a-InGaZnO (In:Ga:Zn = 1:3:6), Zn atom (bonded to 3 O; to 4 O without the defect; 2.23 Å from the defect) at an O vacancy (charge +2; the missing O was bonded to 1 Ga and 3 Zn; nearest metals Zn at 2.2 Å, Ga at 2.3 Å, Zn at 2.5 Å, Zn at 2.6 Å and Ga at 3.1 Å) by LAK on r2SCAN geometries (remark: such values missed their lab check; a learned potential made the glass; includes a lasting rearrangement of the glass) -> ⁶⁷Zn C_Q 49.4 MHz
amorphous indium-zinc oxide (1:2 In:Zn), Zn atom (bonded to 4 O; 3.10 Å from the defect) at an O vacancy (charge +2; the missing O was bonded to 2 In and 2 Zn; nearest metals Zn at 2.2 Å, In at 2.5 Å, In at 2.6 Å, Zn at 2.7 Å and Zn at 3.1 Å) by DFT (r2SCAN) (remark: such values missed their lab check; a learned potential made the glass; the sign means little, as η is near 1) -> ⁶⁷Zn C_Q 16.9 MHz, asymmetry parameter η of the electric field gradient tensor 0.95
amorphous Ga-Zn oxide (Ga:Zn = 1:5), Zn atom (bonded to 4 O; 3.98 Å from the defect) at an O vacancy holding two H (charge 0; as two H on metals; the missing O was bonded to 1 Ga and 3 Zn; nearest metals Zn at 1.6 Å, Ga at 2.0 Å, Zn at 2.2 Å, Zn at 2.3 Å and Ga at 3.3 Å) by DFT (r2SCAN) (remark: such values missed their lab check; a learned potential made the glass) -> ⁶⁷Zn C_Q 26.9 MHz, asymmetry parameter η of the electric field gradient tensor 0.70
amorphous In-Zn oxide (In:Zn = 5:1), Zn atom (bonded to 4 O; 3.69 Å from the defect) at an O vacancy (charge +2; the missing O was bonded to 4 In; nearest metals In at 2.4 Å, In at 2.4 Å, In at 2.5 Å, In at 2.6 Å and Zn at 3.7 Å) by LAK on r2SCAN geometries (remark: such values missed their lab check; a learned potential made the glass; the sign means little, as η is near 1) -> ⁶⁷Zn C_Q 15.7 MHz
amorphous gallium-zinc oxide (1:2 Ga:Zn), Zn atom (bonded to 4 O; 3.77 Å from the defect) (the higher in coupling of 2 such) at an O vacancy with one H 3.8 Å away (charge -1; as H on metal; the missing O was bonded to 2 Ga and 1 Zn; the metals nearest to the vacant site are Zn at 1.7 Å, Ga at 1.8 Å, Zn at 2.1 Å, Zn at 2.4 Å and Zn at 2.8 Å) by HSE06 on r2SCAN geometries (remark: such values missed their lab check; a learned potential made the glass; metals trap two of the electrons, and in HSE06 such forms are almost never as stable as charge +1) -> ⁶⁷Zn C_Q 37.0 MHz
amorphous indium-zinc oxide (2:1 In:Zn), Zn atom (bonded to 4 O at 1.97 to 2.12 Å), defect-free, melt-quenched sample 8 by r2SCAN with semicore states (remark: such values missed their lab check; a learned potential made the glass) -> ⁶⁷Zn C_Q 10.7 MHz
amorphous In-Ga-Zn oxide (In:Ga:Zn = 1:3:2), Zn atom (bonded to 4 O; 3.16 Å from the defect) at interstitial H (charge +1; as a hydroxyl; nearest metals Ga at 2.3 Å, Zn at 2.4 Å, Zn at 2.5 Å, Zn at 2.7 Å and Ga at 2.9 Å) by DFT (r2SCAN) (remark: such values missed their lab check; a learned potential made the glass; includes a lasting rearrangement of the glass) -> ⁶⁷Zn C_Q 26.6 MHz, asymmetry parameter η of the electric field gradient tensor 0.56
amorphous Ga-Zn oxide (Ga:Zn = 2:1), Zn atom (bonded to 4 O; 2.14 Å from the defect) at an O vacancy (charge 0; the missing O was bonded to 2 Ga and 1 Zn; nearest metals Ga at 1.4 Å, Ga at 1.7 Å, Zn at 2.1 Å, Ga at 3.5 Å and Ga at 3.8 Å) by LAK on r2SCAN geometries (remark: such values missed their lab check; a learned potential made the glass) -> ⁶⁷Zn C_Q 34.2 MHz